[DFT (r2SCAN)] monoclinic Cu-Ag-In compound Cu2AgIn3 [P21/c, No. 14]: density = 8.53 g/cm^3, energy relative to the most stable decomposition products = 21 meV per atom, atomization energy per atom = 3.02 eV/atom, DOS(EF) = 0.26 per eV per atom
[DFT (r2SCAN)] rhombohedral Hf-Co compound HfCo3 [R-3m, No. 166]: density = 11.27 g/cm^3, energy relative to the most stable decomposition products = 50 meV per atom, atomization energy per atom = 5.33 eV/atom, DOS(EF) = 0.99 per eV per atom
[r2SCAN+U] monoclinic La2VO5 (lanthanum vanadium oxide) [P21/c, No. 14]: density = 6.66 g/cm^3, energy relative to the most stable decomposition products = 24 meV per atom
[DFT (r2SCAN)] orthorhombic La3Y2Si5 (lanthanum yttrium silicide) [Amm2, No. 38]: density = 5.01 g/cm^3, energy relative to the most stable decomposition products = 8 meV per atom, atomization energy per atom = 5.17 eV/atom, DOS(EF) = 0.59 per eV per atom